According to r2SCAN, GaIn2P3 (I-4m2, No. 119) (-1% biaxial strain parallel to (001)) (remark: without LO-TO splitting) has a highest phonon wavenumber at q = 0 (without LO–TO splitting) of 355 1/cm.

At the PET-MAD-S 1.6 (machine-learned potential) level, Sc4Ga3AlN8 (P-4) (remark: without LO-TO splitting) shows a highest phonon wavenumber at q = 0 (without LO–TO splitting) of 714 1/cm.

According to LDA, Hg2SeTe (P-4m2, No. 115) (remark: without LO-TO splitting) has a highest phonon wavenumber at q = 0 (without LO–TO splitting) of 159 1/cm.

At the PBE+D3(BJ) level, Mo2Se3Te (P3m1) (-0.75% biaxial strain in the (0001) plane) (remark: without LO-TO splitting) shows a highest phonon wavenumber at q = 0 (without LO–TO splitting) of 345 1/cm.

At the SevenNet-l3i5 (machine-learned potential) level, Al8Cu2IrNi5 (Cmmm, No. 65) (remark: without LO-TO splitting) shows a highest phonon wavenumber at q = 0 (without LO–TO splitting) of 364 1/cm.

At the LDA level, a free-standing 2D crystal of Al4SSe2Te (biaxial strain ε∥ = +6%) (remark: without LO-TO splitting) shows a highest phonon wavenumber at q = 0 (without LO–TO splitting) of 436 1/cm.

According to PBEsol, O4SiSn (I41/amd, No. 141) (remark: without LO-TO splitting) has a highest phonon wavenumber at q = 0 (without LO–TO splitting) of 983 1/cm.

According to MACE-MPA-0 (machine-learned potential), Ag2Ni (Immm, No. 71) (remark: without LO-TO splitting) has a highest phonon wavenumber at q = 0 (without LO–TO splitting) of 168 1/cm.